Simulation summary

Task: estimate the MACE-MPA-0 (machine-learned potential) result for WTa5N6 (C2/m) (remark: without LO-TO splitting).
Answer: highest-frequency Γ mode without LO–TO splitting 484 1/cm

Task: estimate the PBEsol result for CaGa₂ (P6₃/mmc) (+2% biaxial strain in the (0001) plane, other dimensions held) (remark: without LO-TO splitting).
Answer: highest-frequency Γ mode without LO–TO splitting 230 1/cm

Task: estimate the MACE-MPA-0 (machine-learned potential) result for Fe3Zn4 (C2/m) (remark: doubtful: it relaxed to a cell whose proportions differ from the given one's by over 8%; without LO-TO splitting).
Answer: highest-frequency Γ mode without LO–TO splitting 214 1/cm

Q: What does PBE+D3(BJ) give for SrAl₄ (I4/mmm) (remark: without LO-TO splitting)?
A: The highest-frequency Γ mode without LO–TO splitting is 376 1/cm.